compound; symmetry; theory; result
CsMgCrF₆; P312, No. 149; r2SCAN+U; "mean Bader effective charge QB of Cs 0.95 e; mean Bader effective charge QB of Mg 1.79 e; mean Bader effective charge QB of Cr 2.05 e; mean Bader effective charge QB of F -0.80 e"
Ca₂Pt; Fm3̄m, No. 225; DFT (r2SCAN); "mean Bader effective charge QB of Ca 1.27 e; mean Bader effective charge QB of Pt -2.55 e"
Gd2Pd2Cd; P4/mbm; DFT (r2SCAN); "mean Bader effective charge QB of Gd 1.51 e; mean Bader effective charge QB of Pd -1.29 e; mean Bader effective charge QB of Cd -0.44 e"
BiCoFeO₅; Pbam, No. 55; r2SCAN+U; "mean Bader effective charge QB of Bi 2.17 e; mean Bader effective charge QB of Co 1.56 e; mean Bader effective charge QB of Fe 1.88 e; mean Bader effective charge QB of O -1.12 e"
AgGa₂Sn; C2/c, No. 15; DFT (r2SCAN); "mean Bader effective charge QB of Ag -0.29 e; mean Bader effective charge QB of Ga 0.05 e; mean Bader effective charge QB of Sn 0.18 e"
ScNi₆Ge₆; Immm, No. 71; DFT (r2SCAN); "mean Bader effective charge QB of Sc 1.53 e; mean Bader effective charge QB of Ni -0.17 e; mean Bader effective charge QB of Ge -0.09 e"
Cs4B9Se9; P-1; r2SCAN+rVV10; "mean Bader effective charge QB of Cs 0.81 e; mean Bader effective charge QB of B 0.48 e; mean Bader effective charge QB of Se -0.84 e"
LiPmSe2; R-3m; DFT (r2SCAN); "mean Bader effective charge QB of Li 0.91 e; mean Bader effective charge QB of Pm 1.87 e; mean Bader effective charge QB of Se -1.39 e"
Sc₃TiFe₈; R3m, No. 160; DFT (r2SCAN); "mean Bader effective charge QB of Sc 1.43 e; mean Bader effective charge QB of Ti 1.16 e; mean Bader effective charge QB of Fe -0.68 e"
Sr2Cr2F10·H2O; Cmce; r2SCAN+U; "mean Bader effective charge QB of Sr 1.75 e; mean Bader effective charge QB of Cr 2.06 e; mean Bader effective charge QB of O -1.24 e; mean Bader effective charge QB of H 0.66 e; mean Bader effective charge QB of F -0.77 e"
La6MnSb15; Imm2; r2SCAN+rVV10; "mean Bader effective charge QB of La 1.53 e; mean Bader effective charge QB of Mn 0.56 e; mean Bader effective charge QB of Sb -0.65 e"
Mn2RuN; R3m; DFT (r2SCAN); "mean Bader effective charge QB of Mn 1.01 e; mean Bader effective charge QB of Ru -0.53 e; mean Bader effective charge QB of N -1.49 e"